Simulation summary

LDA (VWN) predicts that a Ta dopant on a Nb site (3-fold site) in Nb₂O₃Se (#156) (-3% biaxial strain in the (0001) plane (indexed on the ordered cell), 25% Ta doping) (remark: doubtful) has an electronic DOS in a window of about ±0.4 eV centered on the Fermi energy of 0.769 states/eV per atom. DFT-PBE gives a neutral native Ni interstitial in Co₃NiSi₈ (#139) (supercell size: 24 atoms) an electronic DOS in a window of about ±0.4 eV centered on the Fermi energy of 0.226 states/eV per atom.